DFT results

At the DFT (r2SCAN) level, CrHfF6 (I4/mmm) shows a heat of formation of -3.53 eV/atom.
At the r²SCAN+rVV10 level, InSi2Sb (#143) shows a calculated band gap E_g of 0.00 eV.
According to r²SCAN+U, the barium iron chromium oxide Ba2FeCrO5 (#74) has a D_calc of 5.92 g/cm³ and an energy relative to the most stable decomposition products of 20 meV per atom.
At the DFT (r2SCAN) level, the lanthanum vanadium germanide La2V2Ge3 (#6) shows an atomic volume of 21.6 A^3/atom.
At the hybrid DFT (HSE06) level, Ge3ReO8 (#31) shows a heat of formation of -1.60 eV/atom.
At the r²SCAN+rVV10 level, the chromium tin selenide Cr2SnSe5 (#12) shows a calculated direct band gap of 0.35 eV.
At the DFT (r2SCAN) level, Sc2MgFeRh2 intermetallic (#164) shows an atomic volume of 16.1 A^3/atom.
At the DFT (PBEsol) level, MoMn (Fd-3m) shows a D_calc of 9.46 g/cm³, an energy relative to the most stable decomposition products of 201 meV per atom and a D(E_F) of 0.81 per eV per atom.